Simulation summary

Zr₂TiPt₉ in P3̄m1
functional: r²SCAN
formation energy: -1.04 eV atom⁻¹

FeGa₃ in P4₂/mnm, Mn_Fe center, 1 in 8
functional: GGA-PBEsol
computed highest occupied to lowest unoccupied eigenvalue gap: 0.000 eV

La₂Ir₄CuSi₃ in P4̄m2, neutral V_Ir center (site 1 of 3), 30-atom cell, from the pure elements
functional: SOGGA
remark: doubtful: it includes the strain energy of another functional's geometry
defect formation enthalpy ΔH_f: 2.95 eV

Pt₃Au₂Cu₄ in C2/m, (001) surface plane, 15.6 Å film
functional: HSE
computed energy band gap: 0.00 eV

Cd₃SnS₄ in P4/mmm, P_S center (next to 5 Cd and 1 Sn), 1 in 16
functional: HSE
remark: doubtful
substitutional energy: 1.41 eV

CsRbHgTe in F4̄3m, neutral Te_Hg center, 32-atom cell
functional: DD-RSH-CAM
computed maximum bandgap in the neighbourhood of the Fermi energy: 1.762 eV
net spin magnetic moment per cell: 2 μB
largest local spin magnetic moment μ_spin: 0.924 μB

LaIrRhSb₂ in P4/nmm, (100) surface plane, 6.8 Å film
functional: GGA-PBEsol
work function φ: 4.10 eV

Mg₃Pd, (112̄0) thin film, about 12 Å thick, with Au for the outermost Mg
functional: HSE
computed energy band gap: 0.00 eV